Compound  Space group  System  Method  Remark  Result
ReFeB<sub>2</sub>  Amm2, No. 38  -  HSEsol  doubtful  atomic volume 9 Å^3/atom
In<sub>3</sub>Al<sub>2</sub>P<sub>5</sub>  I-4m2, No. 119  biaxial ε<sub>∥</sub> = +2%, (001) plane  PBEsol  without LO-TO splitting  top zone-centre optical mode 406 cm-1